Within rev-vdW-DF2, Ir(C2H4)2(acac) adsorbed on Ir(111) precovered with 7.4 O per nm² (1.61 nm² cell, acac: acetylacetonate) is found to have a net Bader charge on the adsorbate of 0.29 e, a work function change on adsorption of -1.31 eV and a highest harmonic wavenumber of the adsorbate of 3131 cm-1.

atomic I adsorbed on Si-terminated tetragonal WSi2(112) precovered with 14.5 Si per nm² (1.24 nm² cell) was studied in rev-vdW-DF2 (remark: the search may have missed a lower arrangement of the layer), where its net Bader charge on the adsorbate equals -0.45 e, its work function change on adsorption equals -0.01 eV and its highest harmonic wavenumber of the adsorbate equals 130 cm-1.

Within rev-vdW-DF2, CH3CHI adsorbed on Ru(0001) precovered with 1.3 hfac per nm² (1.59 nm² cell, hfac: hexafluoroacetylacetonate) is found to have a net Bader charge on the adsorbate of 0.03 e, a work function change on adsorption of -0.39 eV and a highest harmonic wavenumber of the adsorbate of 2990 cm-1.

Rh(hfac)(CO)2 adsorbed on Rh(111) precovered with 10.2 Si per nm² (1.57 nm² cell, hfac: hexafluoroacetylacetonate) was studied in rev-vdW-DF2 (remark: the surface itself rearranges), where its net Bader charge on the adsorbate equals -2.21 e, its work function change on adsorption equals -0.05 eV and its highest harmonic wavenumber of the adsorbate equals 3098 cm-1.